Computed values

triclinic HgHSO4 [P-1]; the Bethe-Salpeter equation (on r2SCAN's bands); BSE binding energy of the lowest singlet exciton 1.084 eV; energy of the first bright exciton relative to the lowest singlet exciton 0.000 meV; energy spacing from the lowest singlet exciton (S_1) to the first nondark one 0.000 meV; total oscillator strength f_tot of the first bright exciton 3.78 per nm³; oscillator strength f of the lowest-energy bright exciton, maximized over light polarization 11.3 per nm³; exciton singlet–triplet splitting 974.1 meV